formula & space group & system & theory & result \\
\hline
orthorhombic YScAlN$_3$ & Amm2, No. 38 & at 8 GPa & DFT-PBEsol & atomic volume 11.2 Å³ per atom \\
CdMnCl$_4$ & - & two-dimensional structure, +2% in-plane uniaxial strain perpendicular to the shortest lattice vector & DFT-PBEsol & in-plane transverse strain -0.607 % \\